formula  symmetry  case  theory  remark  electron effective mass m* [m₀]
hexagonal SrNiO₃  P6₃/mmc, No. 194  +1.6% biaxial strain in the (11-20) plane  HSE06  doubtful  1.29
Fr₂NaLiS₂  P-4m2, No. 115  -  r2SCAN  -  0.26
Mg₈TiSi₃S₁₆  Pm, No. 6  -  SOGGA  -  2.57
C₄H₁₁NO₂  P2₁/c, No. 14  at 3 GPa  LDA  -  1.24
InGa₇Se₇S  P3m1, No. 156  -  rev-vdW-DF2  -  0.10
C₁₆H₄₈Ge₄Tl₂P₂  P-1, No. 2  -  rVV10  doubtful: the cell isn't fully relaxed  0.55
In₂MoWN₆  R3, No. 146  -  optB88-vdW  -  0.90
AgNCO  R3m, No. 160  on the lattice of NaNCO  OFR2  -  0.62
C₁₄H₁₆Cl₂N₂O₆  P-1, No. 2  at 2 GPa  rVV10  doubtful  7.63
LaOBr  P4/nmm  on the lattice of YOBr  HSE06+D3  -  0.58
AuAlS2  R3m  -  PBEsol  -  0.14
MgAlNO  Pmc2₁, No. 26  -  TASK  -  0.35
AuNa₂AsS₄  Pmn2₁, No. 31  on the lattice of AgNa2AsS4  TASK  -  0.56
PbBi₂ZrO₆  R3, No. 146  -  r2SCAN  -  0.84
CsRb3P2Br10  Pmm2  at 0.5 GPa  r2SCAN+D3(BJ)  doubtful  0.59
cubic CsPbBr₃  -  +0.5% uniaxial strain along [110]  LDA  -  0.17
NaHgS  C2/m, No. 12  -  LDA  doubtful  0.42
Ti₃Pt₃Ge₂Si  Imm2, No. 44  +0.8% biaxial strain in the (001) plane  r2SCAN  doubtful  0.56
Mn₃WO₆  R-3, No. 148  -1% uniaxial strain along [11-20]  rSCAN  not the ground state; doubtful  1.79
Pb₃Cd₃SSe₅  P3m1, No. 156  -  r2SCAN  -  0.21
Mg2Hg2ZnSe5  Imm2  -  PBEsol  -  0.07
Ca2SiTe4  P21/m  -  vdW-DF-C09  doubtful  0.39
CaB₂O₄  Cccm, No. 66  -  vdW-DF-cx  -  1.17
C₄Si  R3m, No. 160  +1.2% uniaxial strain along [0001]  PBEsol  -  0.42